compound  space group  system  functional  remark  result
RuTa4W  -  (110) surface slab, approx. thickness 9 Å, Fe instead of the outermost Ru  HSE06 hybrid DFT  -  average DOS within approximately ±0.2 eV of the Fermi level 0.465 states/eV per atom
(101) B2CoCr2 surface  P4/mbm  5.2 Å thick film  DFT (PBEsol)  doubtful  average DOS within approximately ±0.2 eV of the Fermi level 1.096 states/eV per atom; spin polarization near EF 8.52 %; maximum site-projected spin moment 2.054 Bohr magnetons
BaFe2Si2  I4/mmm  -  DFT-LDA  -  average DOS within approximately ±0.2 eV of the Fermi level 0.760 states/eV per atom
(110) CuLa4Mg surface  P4/mmm  10.4 Å thick film  EV93  -  average DOS within approximately ±0.2 eV of the Fermi level 1.423 states/eV per atom
AuBaSc  P4/nmm  -  HSE12s+SOC  -  average DOS within approximately ±0.2 eV of the Fermi level 1.074 states/eV per atom
(10-10) AuCa3Ge2Sn3 surface  P-62m  19.6 Å thick film  rev-vdW-DF2  -  average DOS within approximately ±0.2 eV of the Fermi level 0.377 states/eV per atom
(101) Sb3Ti5 surface  I4/mcm  12.0 Å thick film  r2SCAN meta-GGA  -  average DOS within approximately ±0.2 eV of the Fermi level 0.896 states/eV per atom
(100) CoGe2 surface  C2/m  3.6 Å thick film  SOGGA  doubtful  average DOS within approximately ±0.2 eV of the Fermi level 0.706 states/eV per atom